{"compound": "amorphous InGaZnO_x (In/Ga/Zn molar ratio 1/1/4)", "system": "In atom (bonded to 6 O; 3.59 Å from the defect) at an O vacancy holding one H (charge -1; as H on metal; the missing O was bonded to 1 Ga and 2 Zn; nearest metals Zn at 1.6 Å, Zn at 1.7 Å, Zn at 2.1 Å, Zn at 2.2 Å and Zn at 3.3 Å)", "method": "r²SCAN", "remark": "such values missed their lab check, which had only other elements; a learned potential made the glass; it may ionize in a larger cell; metals trap two of the electrons, and in HSE06 such forms are almost never as stable as charge +1; includes a lasting rearrangement of the glass", "¹¹⁵In NQCC (C_Q) [MHz]": 209, "EFG tensor asymmetry": 0.56}
{"compound": "zinc-blende GaAs", "space_group": "F-43m", "system": "B on As's site, charge -2, no free-carrier scattering, 1e20 defects/cm³", "method": "r2SCAN + T-matrix and Boltzmann transport", "remark": "this method missed its lab check on dopants that give free carriers; the defect's scattering is probably a little low", "mean phonon-defect scattering rate τ⁻¹ at a frequency of 0.5 THz [ns⁻¹]": 0.013, "mean phonon-defect scattering rate τ⁻¹ at a frequency of 1 THz [ns⁻¹]": 0.22, "mean phonon-defect scattering rate τ⁻¹ at a frequency of 1.5 THz [ns⁻¹]": 1.4, "mean phonon-defect scattering rate τ⁻¹ at a frequency of 2 THz [ns⁻¹]": 10, "mean phonon-defect scattering rate τ⁻¹ at a frequency of 3 THz [ns⁻¹]": 63, "mean phonon-defect scattering rate τ⁻¹ at a frequency of 4 THz [ns⁻¹]": 26}
{"compound": "interstitial H in amorphous In-Ga oxide (In:Ga = 1:1)", "system": "180-atom sample no. 4", "method": "r²SCAN", "remark": "a learned potential made the glass; not checked against measurements; the RPA puts such levels lower in energy", "+1/-1 charge-state transition level measured downward from the CBM (each charge at its preferred site, non-hydride configurations excluded at -1) [eV]": -1.00, "trap depth below E_C of the (+1/-1) level, with the energetically preferred site taken for each charge [eV]": -0.44}
{"compound": "first transition state in the aqueous cleavage of the Si-N bond of Si(NH2)3-NH2 (a cluster model of silicon nitride) by H3PO4 with H3O⁺", "system": "3 further explicit waters, etchant at 1 mol/L, its parts already together, associative path; at this point: Si-O forms", "method": "ωB97M-V/SMD//B3LYP-D4", "Wiberg bond index (WBI) for the Si-N bond to the departing group": 0.52, "net atomic charge of the silicon centre from intrinsic atomic orbitals [e]": 1.76, "leaving-nitrogen IAO charge [e]": -0.79, "Wiberg bond order of the Si–O bond being formed": 0.20}
{"compound": "elementary step RuHOF3* + * → RuOF3* + H* on Ru(0001)", "method": "harmonic transition-state theory on optB88-vdW//rev-vdW-DF2", "remark": "the same calculation in rev-vdW-DF2 missed its lab check on barriers; further bonds break past the saddle", "lg(k_fwd/s⁻¹) at 200 °C": 9.2, "lg(k_fwd/s⁻¹) at 300 °C": 10.0, "lg(k_fwd/s⁻¹) at 400 °C": 10.5, "lg(k_rev/s⁻¹) at 300 °C, site-normalised, unit coverages": 6.0}
{"compound": "LuNi2Ge2", "space_group": "I4/mmm", "method": "r²SCAN", "remark": "not checked against measurements", "G/A (ballistic) across (001) [×10¹⁵ S/m²]": 0.777, "G/A (ballistic) across (100) [×10¹⁵ S/m²]": 0.643, "G/A (ballistic) across (110) [×10¹⁵ S/m²]": 0.623, "G/A (ballistic) across (101) [×10¹⁵ S/m²]": 0.686, "G/A (ballistic) across (111) [×10¹⁵ S/m²]": 0.646, "ballistic conductance per area, mean over all planes [×10¹⁵ S/m²]": 0.702}
{"compound": "Ti in place of one Si atom 0.5 Å below the Si/Ti-terminated C54-TiSi2(131) surface", "system": "indices refer to a cell with a < b < c", "method": "rev-vdW-DF2", "remark": "this method missed its lab check on pure metals", "Ti-for-Si substitution energy vs. solid titanium and silicon [eV]": -0.09, "segregation energy E_seg with respect to the same type of site at a depth of 4.6 Å (negative if this site is favoured) [eV]": -0.90}
{"compound": "gas-phase reaction [Cu(NEt2)]2 → 2 Cu(NEt2)", "method": "a collision-limit estimate on CCSD(T)//PBE0-D3(BJ)", "remark": "not checked against measurements", "common logarithm of an upper bound on the high-pressure-limit rate constant in s⁻¹ at 200 °C": -10.5, "common logarithm of an upper bound on the high-pressure-limit rate constant in s⁻¹ at 300 °C": -5.2, "common logarithm of an upper bound on the high-pressure-limit rate constant in s⁻¹ at 400 °C": -1.5}
{"compound": "clean Mo(110)", "system": "surface Mo atom (bonded to 10 Mo, and to 3 C of the adsorbate; 0.1 Å above the adsorbate-free surface's top heavy atom) beside reacted hexafluorobutadiene (split into C4F4 (on Mo) and 2 × F (on Mo)), adsorbed at a surface density of 0.89 × 10¹⁴ per cm²", "method": "r2SCAN ΔSCF on r2SCAN+rVV10 geometries", "remark": "its lab check passed, but had no case like this; other products may be lower", "Mo 3d5/2 core-level binding energy relative to E_F (calibrated against one experimental peak) [eV]": 227.83, "molybdenum 3d5/2 core-electron binding energy shift (ΔCEBE) from the same level in the substrate [eV]": -0.07, "Mo 3d5/2 XPS shift due to initial-state effects, measured from the substrate's own peak [eV]": -0.01, "final-state (screening) contribution to the Mo 3d5/2 binding energy shift from the substrate line [eV]": -0.06}
{"compound": "bare TiN(100) surface", "system": "reaction MoCl5 → MoCl4* + Cl* at a full inhibitor layer of 1-hexyne (bound by BuCCH → C6H9* + ½ H2; 5.6 per nm²), less one molecule per cell,, simulation cell cross-section 1.78 nm²", "method": "optB88-vdW//r2SCAN+rVV10", "remark": "not checked against measurements; from a constrained structure, not a true saddle; the inhibitors move aside, over an unknown barrier; the top may be a constrained point on the way into the layer", "TS energy relative to separated reactants [eV]": -1.01, "inhibitor-induced shift in transition-state energy (inhibited minus uninhibited surface, each at its best site) [eV]": 4.05}
{"compound": "bilayer of α-In2Se3-type Ga2S3 (fourfold side up) on α-In2Se3-type Ga2S3 (fourfold side down) midway between AbBcA BaCcB and AbBcA CbAaC stacking", "system": "site order: bottom to top, uppercase = anion", "method": "r2SCAN+rVV10", "remark": "not checked against measurements", "stacking energy with respect to AbBcA BaCcB [meV per unit cell]": 15.05, "interlayer spacing d (between the facing atomic planes) [Å]": 3.259}
{"compound": "O dopant at the coincidence-site-lattice interface between Rh(111) and two stacked graphene sheets", "system": "area per solute 0.81 nm², commensurate at 13:16 surface cells, twist angle of 13.9°, in-plane strains of -1.6% and -1.6% in the graphene", "method": "RPBE+D4", "remark": "the same calculation in r2SCAN missed its lab check; an idealized interface, with no sites tried inside the graphene", "W_sep(with solute) − W_sep(clean) per solute atom (Rice-Wang, solute on the graphene fracture surface) [eV]": 2.66}
{"compound": "diamond cubic Si", "space_group": "Fd-3m", "system": "Ga on Si's site next to interstitial Fe, charge +1, spin 2, about Cs symmetry, nucleus: Si with 3 Si at 2.35 to 2.40 Å, 1 Ga at 2.49 Å and 1 Fe at 2.62 Å, 2.62 Å from the atom with the most spin, mean of 2 alike", "method": "HSE", "integrated spin magnetization in the atom's Voronoi volume [electrons]": 0.082, "integrated s spin density inside the atomic PAW sphere [electrons]": 0.005, "p-projected spin magnetization within the atom's PAW sphere [electrons]": 0.034, "d contribution to the site's PAW-sphere spin magnetisation [electrons]": 0.001}
{"compound": "Ir self-diffusion along the coincidence interface of Ir(111) with N-terminated WC-type TaN(0001)", "system": "matched at 16:13 surface cells, rotated by 13.9°, TaN strained by 2.7% and 2.7%", "method": "RPBE", "remark": "the same calculation in r2SCAN missed its lab check; an idealized interface", "activation energy for diffusion along [-101] (including any defect formation energy) [eV]": 2.07, "activation energy for diffusion along [1-21] (including any defect formation energy) [eV]": 2.07, "activation energy difference relative to bulk diffusion, along the easiest direction [eV]": -2.00}
{"compound": "Ba-doped SrZrO3 perovskite (6 Ba replacing Sr per 8 f.u.)", "system": "disorder modeled by one quasirandom supercell at zero stress", "method": "r2SCAN+rVV10", "remark": "not checked against measurements", "energy measured from the phase-separated perovskites 0.25 SrZrO3 + 0.75 BaZrO3 [meV per formula unit]": 47.5}
{"compound": "cuprite (red copper oxide)", "system": "substitutional Sb impurity at the Cu site (Sb_Cu)", "method": "r²SCAN", "antimony Bader net charge at a total defect charge of +2 [e]": 0.94, "antimony Bader net charge at a total defect charge of +1 [e]": 0.74, "antimony Bader net charge at a total defect charge of 0 [e]": 0.51, "antimony Bader net charge at a total defect charge of -1 [e]": 0.30, "antimony Bader net charge at a total defect charge of -2 [e]": 0.15}
{"compound": "Si30B8O72 model of borosilicate glass with four B for every 15 Si", "system": "one Ar atom", "method": "transition-state theory on r2SCAN+rVV10", "remark": "not checked against measurements; the glass is a bond-switching model; may hold only below about 10^5 Pa; uncertain by an order of magnitude or more; a real film may be far more permeable", "median log10 gas permeability over 5 cells (mol·m⁻¹·s⁻¹·Pa⁻¹, dilute limit, 25 °C)": -29.3}
{"compound": "a-SiO2 functionalized with OH at 4.1 groups/nm²", "method": "r2SCAN ΔSCF on r2SCAN+rVV10 geometries", "remark": "its lab check passed, but had no case like this; one small patch, and a learned potential made the glass; the surface is metastable, as it has a lower form", "interior Si 2p3/2 BE (depth ≈ 5 Å, vs. E_vac, one-point calibration to experiment) [eV]": 108.86, "interior O 1s BE (depth ≈ 5 Å, vs. E_vac, one-point calibration to experiment) [eV]": 538.20}
{"compound": "gas-phase reaction WBr6 + H2 → WHBr5 + HBr", "method": "r2SCAN-D4//PBE0-D3(BJ)", "remark": "not checked against measurements", "ΔH_298K for the reaction [kJ mol⁻¹]": 74.9}
{"compound": "intermediate in the gas-phase ligand-exchange reaction MoO2F2 + AlH3 → MoH(O)2F + AlH2F", "system": "singlet, whose only reacting bonds are the old Mo-F and the new Mo-H, off the path", "method": "ωB97X-D3(BJ)", "relative entropy at 298 K and 1 bar (vs. separated reactants) [J/(mol K)]": -150.6, "r_Mo–Al (extra reactant–reactant bond) [Å]": 2.69, "MBO(Mo–Al) for the additional bond between reactants 1 and 2": 0.13, "oxygen–aluminum interatomic distance (shorter additional reactant–reactant bond) [Å]": 1.89, "bond order (Mayer) of the shorter extra oxygen–aluminum bond joining the two reactants": 0.64, "d(O–Al) of the longer extra bond linking the two reactants [Å]": 1.98}
{"compound": "dissociation of an isolated Ru(O)H2 molecule into RuH2 and O⁻ upon capture of a free electron", "method": "ωB97M-V//ωB97X-D3(BJ)", "remark": "not checked against measurements; unsure, as CCSD(T) disagrees", "thermochemical reaction threshold ΔE(0 K) [eV]": 3.36}
{"compound": "a free-standing (101) film of 6 cation layers cut from tetragonal (P42/nmc) HfO2", "system": "indexed on a 3.6 × 3.6 × 5.2 Å cell, bare, doped with 1 Ta for Hf and 1 N for O per 45 Å² cell, dopants in the outermost cation layer", "method": "PBEsol on r2SCAN+rVV10 geometries", "remark": "the same calculation in r2SCAN+rVV10 missed its lab check; the doped film is only metastable; the doped film is only metastable with the dopants in the middle", "segregation energy from the film's middle (negative if favorable) [eV per Ta]": -0.403}
{"compound": "Si(CH3)3(N(C(CH3)(NCH3))(CH3)) adsorbed on the (111) surface of iridium", "method": "rev-vdW-DF2", "remark": "this method missed its lab check", "adsorption energy E_ads (negative = bound) [eV]": -1.97, "formation energy (gas-phase reference states: CH4, NH3, SiH4, H2) [eV]": 2.98}
{"compound": "β-Si3N4(0001) substrate with reactive-site densities of 6.0 NH2/nm² and 6.0 NH/nm²", "system": "reaction N-SiH3* + NH3 + NH3 → N-SiH2(NH2)* + H2 + NH3 (co-reactant's ligand exchange; following N-H* + SiH3(NiPr2) → N-SiH3* + HNiPr2; the grafted Si is bonded to one NH of the surface), periodic surface cell, 1.50 nm²", "method": "ωB97M-V//r2SCAN+rVV10", "remark": "r2SCAN+rVV10 missed its lab check on barriers", "transition-state energy relative to the adsorbed state [eV]": 1.33, "transition state energy with respect to the isolated reactants [eV]": 0.66, "E_a,rev (from adsorbed products) [eV]": 1.55}